Simulation summary

Calculations on the second transition state in the aqueous cleavage of the Ti-N bond of Ti(OH)3-NH2 (a cluster model of the oxidised surface of a nitride of Ti) by H2O2 (keeping its O-O bond) (3 further explicit waters, etchant at 1 mol/L, a path on which the metal first binds the new group; at this point: 2 H transfers) with ωB97M-V/SMD//B3LYP-D4 yield a Wiberg bond index of the Ti–N bond to the leaving group of 0.38, a net atomic charge of the titanium centre from intrinsic atomic orbitals of 1.38 e and an intrinsic atomic orbital (IAO) charge of the departing nitrogen of -0.79 e.
With ωB97M-V/SMD//B3LYP-D4, we obtain for the first transition state in the aqueous cleavage of the Ti-N bond of Ti(OH)3-NH2 (a cluster model of the oxidised surface of a nitride of Ti) by HCl (3 further explicit waters, etchant at 1 mol/L, its parts already together, a path on which the metal first binds the new group; at this point: Ti-Cl forms) a Wiberg bond index of the Ti–N bond to the leaving group of 0.41 and a bond order (Wiberg) of the nascent Ti–Cl bond of 0.24.